Computed values

## ZrSe2 (space group P42/nmc)
PBEsol results
cell volume per atom: 23.3 Å³/atom

## ZrGa2-type Al2Ti, uniaxially strained by +2% along [010]
PET-OMAD-S (machine-learned potential) results
energy relative to the unstrained structure: 2.775 meV/atom
uniaxial stress (tension positive): 3.084 GPa

## ZrPtS4, sheet, +1% uniaxial strain in its plane, at right angles to a shortest lattice vector
PBEsol results
in-plane transverse strain: -0.112 %

## chalcopyrite GaAgSe2, -3.6% equibiaxial strain in (001), other strain components zero
HSE06@PBE results
calculated VBM–CBM gap: 1.53 eV
experiment: unstrained GaAgSe2 (I-42d): band gap = 1.83 eV (direct)

## GaBAs2 (space group R3m)
SevenNet-0 (machine-learned potential) results
cell volume per atom: 18.2 Å³/atom

## Zn3Mg3SSe5 (space group Cm), biaxially strained by +0.75% in the (001) plane
r2SCAN results
cell volume per atom: 24.1 Å³/atom

## Fe3Co4Pd5 (space group Pmmm)
optB86b-vdW results
D(E) averaged from about 0.4 eV below to about 0.4 eV above EF: 0.928 states/eV per atom
spin polarisation near the Fermi level: -64.62 %
maximum local spin moment: 3.036 μ_B

## BN (space group P-6m2), uniaxially strained by +3% along [11-20]
rev-vdW-DF2 results
⟨ε⊥⟩: -0.336 %

## PbGeSiN4 (space group Pm)
PBE results
average electron effective mass: 0.22 m_e

## TiMoN2 (space group P4/mmm)
PBE results
cell volume per atom: 10.0 Å³/atom

## TiSrLiH6 (space group F-43m)
PBEsol results
cell volume per atom: 12.1 Å³/atom

## In2Zn3O6 (space group R3m)
r2SCAN results
remark: doubtful: it includes the strain energy of another functional's geometry
E_f: -1.68 eV per atom

## SnInMn6C2 (space group P4/mmm)
SevenNet-0 (machine-learned potential) results
K0: 169 GPa

## TiZrPb2O6 (space group P4mm), biaxially strained by -3% in the (100) plane
PBE results
remark: doubtful
average electron effective mass: 0.43 m_e

## Hf2GeSiO8 (space group Cmmm)
PBEsol results
cell volume per atom: 10.5 Å³/atom

## kappa-AlFe3C
r2SCAN results
remark: doubtful
lowest zone-center optical phonon frequency (negative if imaginary): 198.9 1/cm